Simulation summary

When Ta₂CoAl₃ (space group R3̄m, #166) is calculated with EAM (force field) (remark: doubtful: it relaxed to a cell whose proportions differ from the given one's by over 8%), the lowest optical phonon at the zone centre (negative if imaginary) is -48.59 cm⁻¹.
We ran rVV10 on C18H10Se2 (space group P21/c) and found that its lowest optical phonon at the zone centre (negative if imaginary) is 45.04 cm⁻¹.
We ran MACE-MPA-0 (machine-learned potential) on Ca₄Hf₃TiO₁₁ (space group Pm, #6) and found that its lowest optical phonon at the zone centre (negative if imaginary) is -108.8 cm⁻¹.
We ran DFT-HSE06 on Zr₆WSb₂ (space group P6̄2m, #189) and found that its lowest optical phonon at the zone centre (negative if imaginary) is 59.19 cm⁻¹.
We ran PET-MAD-S 1.6 (machine-learned potential) on K₂NaBi (space group P6₃/mmc, #194) and found that its lowest optical phonon at the zone centre (negative if imaginary) is 33.98 cm⁻¹.
When La₂Pt₂In (space group P4/mbm, #127) is calculated with DFT-r2SCAN, the lowest optical phonon at the zone centre (negative if imaginary) is 37.00 cm⁻¹.
We ran PET-MAD-S 1.6 (machine-learned potential) on ZrTi2W (space group P4/mmm) and found that its lowest optical phonon at the zone centre (negative if imaginary) is 100.7 cm⁻¹.
We ran MACE-MPA-0 (machine-learned potential) on MgHgZn2S4 (space group I-42m) and found that its lowest optical phonon at the zone centre (negative if imaginary) is 53.88 cm⁻¹.